Computed values

| formula | case | method | remark | O 1s binding energy shift without final-state effects, relative to the O average in the defect-free film [eV] | defect-induced initial-state shift in the O 1s binding energy of the same atom [eV] |
|---|---|---|---|---|---|
| Ga₂O₃ with an amorphous structure | O atom (bonded to 2 Ga; to 3 Ga without the defect; 3.16 Å from the defect) at interstitial H (charge -1; as a hydroxyl; nearest metals Ga at 2.4 Å, Ga at 2.4 Å, Ga at 2.9 Å, Ga at 3.3 Å and Ga at 3.4 Å) | DFT (r2SCAN) | not checked against measurements; a learned potential made the glass; metals trap two of the electrons; includes a lasting rearrangement of the glass; without the cell's charged background, about 0.2 eV higher per unit of positive charge; with the core hole its sign may differ | -0.90 | -0.63 |
| amorphous In-Ga-O with In:Ga = 1:1 | O atom (bonded to 3 In and 1 Ga; 3.49 Å from the defect) at an O vacancy (charge 0; the missing O was bonded to 3 Ga; nearest metals Ga at 1.5 Å, Ga at 1.6 Å, Ga at 2.4 Å, In at 3.4 Å and Ga at 3.4 Å) | DFT (r2SCAN) | not checked against measurements; a learned potential made the glass; with the core hole its sign may differ | 0.55 | -0.09 |
| amorphous Ga-Zn oxide (Ga:Zn = 5:1) | O atom (bonded to 3 Ga; to 4 Ga without the defect; 3.62 Å from the defect) at interstitial H (charge +1; as a hydroxyl; nearest metals Ga at 2.5 Å, Ga at 2.6 Å, Ga at 2.6 Å, Ga at 2.7 Å and Ga at 3.3 Å) | DFT (r2SCAN) | not checked against measurements; a learned potential made the glass; includes a lasting rearrangement of the glass; without the cell's charged background, about 0.2 eV higher per unit of positive charge; with the core hole its sign may differ | 0.74 | -0.10 |
| amorphous In-Zn-O with In:Zn = 1:2 | O atom (bonded to 2 In and 2 Zn; to 2 In and 1 Zn without the defect; 3.84 Å from the defect) at interstitial H (charge -1; as a hydroxyl; nearest metals Zn at 2.3 Å, Zn at 2.4 Å, In at 2.8 Å, Zn at 3.0 Å and In at 3.0 Å) | DFT (r2SCAN) | not checked against measurements; a learned potential made the glass; it may ionize in a larger cell; metals trap two of the electrons, and in HSE06 such forms are almost never as stable as charge +1; without the cell's charged background, about 0.2 eV higher per unit of positive charge; with the core hole its sign may differ | 0.14 | 0.66 |
| amorphous mixed oxide of indium, gallium and zinc in the atomic proportions 3:2:1 | O atom (bonded to 2 Ga and 1 Zn; 2.95 Å from the defect) at interstitial H (charge +1; as a hydroxyl; nearest metals Ga at 2.5 Å, In at 2.6 Å, In at 2.7 Å, In at 2.8 Å and In at 2.8 Å) | DFT (r2SCAN) | not checked against measurements; a learned potential made the glass; without the cell's charged background, about 0.2 eV higher per unit of positive charge; with the core hole its sign may differ | -0.20 | -0.17 |
| amorphous In-Ga-Zn oxide (In:Ga:Zn = 3:1:1) | O atom (bonded to 1 In and 2 Ga; 2.55 Å from the defect) at an O vacancy with one H 3.6 Å away (charge -1; as H on metal; the missing O was bonded to 3 In; the metals nearest to the vacant site are Ga at 1.7 Å, In at 1.7 Å, In at 2.3 Å, In at 3.1 Å and In at 3.1 Å) | DFT (r2SCAN) | not checked against measurements; a learned potential made the glass; it may ionize in a larger cell; metals trap two of the electrons, and in HSE06 such forms are almost never as stable as charge +1; without the cell's charged background, about 0.2 eV higher per unit of positive charge; with the core hole its sign may differ | -0.53 | -0.22 |
| amorphous Ga-Zn-O with Ga:Zn = 1:1 | O atom (of a hydroxyl; neighbours Ga at 1.88 Å (which has 5 O), Zn at 2.02 Å (4 O); H at 0.994 Å; 0.99 Å from the defect) at interstitial H (charge +1; as a hydroxyl; nearest metals Zn at 2.2 Å, Ga at 2.3 Å, Zn at 2.4 Å, Zn at 2.6 Å and Ga at 2.6 Å) | DFT (r2SCAN) | not checked against measurements; a learned potential made the glass; without the cell's charged background, about 0.2 eV higher per unit of positive charge; with the core hole its sign may differ | 0.24 | 0.91 |
| amorphous In-Ga-Zn oxide (In:Ga:Zn = 2:1:3) | O atom (bonded to 2 Ga and 1 Zn; 3.52 Å from the defect) at interstitial H (charge -1; as H on metal; nearest metals Zn at 1.7 Å, Ga at 1.8 Å, In at 2.6 Å, Ga at 3.0 Å and Zn at 3.0 Å) | DFT (r2SCAN) | not checked against measurements; a learned potential made the glass; usually not the lowest form at this charge; without the cell's charged background, about 0.2 eV higher per unit of positive charge; with the core hole its sign may differ | -0.09 | -0.01 |